First-principles data

La2Zn3Ge (space group Pmm2), Cd substituting for Zn (next to 2 Ge and 1 Zn), 1 in 12 by DFT (PBEsol) → density of states within about 0.4 eV of the Fermi energy 0.830 states/eV per atom
ordered Cs0.8K0.2H (space group R-3m) by GAM → theoretical lowest direct bandgap 2.361 eV
SrYZn2Ga2 (space group P-3m1), (11-20) face, 8.9-Å-thick slab by r²SCAN+SOC → density of states within about 0.2 eV of the Fermi energy 0.570 states/eV per atom
Cs2NaScH6 (space group Fm-3m, cubic), neutral Na-on-Sc antisite defect, supercell size: 40 atoms, reference: pure elements by r2SCAN meta-GGA → E_f 6.1 eV
In2Ga4AlSb7 (space group Imm2), neutral In antisite on the Sb site (InSb) (next to 1 Al and 3 Ga), 28-atom cell, μi = μi(pure element) by r²SCAN+D4 (remark: doubtful: it includes the strain energy of another functional's geometry) → E_f 1.7 eV
SrBe2N2 (space group I4/mcm), (100) face, 5.6-Å-thick slab by HSE06 hybrid DFT → theoretical band gap Eg 2.3 eV
GdCo2Si2 (space group I4/mmm), neutral Si vacancy defect (VSi), 40-atom cell, μi = μi(pure element) by r2SCAN meta-GGA (remark: doubtful: it includes the strain energy of another functional's geometry) → E_f 3.9 eV
ordered MoS0.5Se1.5 (space group Pmm2), Mo-site Fe (FeMo) (site 3 of 4), 1 of 8 replaced by PBEsol+SOC → total spin moment ms of the cell 2.002 μB, max. atomic spin moment ms 1.916 μB, max. abs. orbital moment on a single atom 0.018 μB
HfNbCS (space group P-6m2), (11-20) face, 8.3-Å-thick slab by HSE06 hybrid DFT → density of states within about 0.2 eV of the Fermi energy 0.198 states/eV per atom
AgSn2Bi (space group Cmcm) by DFT (PBEsol) → lowest zone-center optical phonon frequency (negative if imaginary) 32.07 1/cm
Cu2PbS2Se (space group Cm) by PET-OMat-S (machine-learned potential) → mean atomic volume 22 Å3/atom
La2NiSb (space group Pnma) by SevenNet-0 (machine-learned potential) → mean atomic volume 28 Å3/atom
ScVO4 (space group P2/c) by MS1 → harmonic average of the effective mass of holes over crystal directions 1.474 mₑ
SrAg3Ga9 (space group P-1), neutral Ga vacancy defect (VGa) (site 5 of 5), 26-atom supercell by DFT-LDA → density of states within about 0.4 eV of the Fermi energy 0.345 states/eV per atom
delafossite silver indium oxide, In-site Al (AlIn), 1 of 7 replaced by r2SCAN meta-GGA → unit cell dimension a 3.225 Å, length of lattice vector c 18.86 Å, mean dopant-site bond length (CN = 6) 1.952 Å, change in average atomic volume -4.028 %
A15 V3Al, Al-site Ag (Ag_Al), 1 of 8 replaced by PBEsol+DMFT → max. long-lived d moment (PM state) 0.443 μB, maximum instantaneous local moment of a d shell 1.958 μB
Hf5GaSb3 (space group P6_3/mcm) by HSE06 hybrid DFT → density of states within about 0.4 eV of the Fermi energy 0.325 states/eV per atom
ordered BaIrSn0.5Si0.5 (space group P4mm), Sn-site Bi (BiSn), 1 of 4 replaced by DFT-LDA (remark: doubtful: it includes the strain energy of another functional's geometry) → ΔE_sub 1.1 eV
InAlO3 (space group R3), neutral H interstitial, 40-atom cell, from the pure elements by HSE06 hybrid DFT (remark: doubtful: it includes the strain energy of another functional's geometry) → E_f 1.7 eV
TlInTe (space group Cmc2_1) by MS1 (remark: doubtful: it includes the strain energy of another functional's geometry) → formation energy referenced to the P63/mmc phases of In2Te and Tl2Te 4.267 meV/atom
Fe3Co2 (space group I4/mmm), (001) face, 7.0-Å-thick slab by BEEF-vdW → theoretical band gap Eg 0.0 eV
KAsSeO6 (space group P312) by DFT (PBEsol) → lowest zone-center optical phonon frequency (negative if imaginary) 105.7 1/cm, relative permittivity εr (electronic contribution, averaged over directions) 3.274, zero-frequency electronic refractive index (directional average) 1.809, double refraction (ne − no) -0.345
FePtNi (space group C2) by vdW-DF-cx (remark: doubtful: it includes the strain energy of another functional's geometry) → E_form -0.1 eV per atom
GeSi5 (space group R32), (0001) surface, 12.7 Å film, hydrogen-capped by SCAN → theoretical lowest direct bandgap 1.474 eV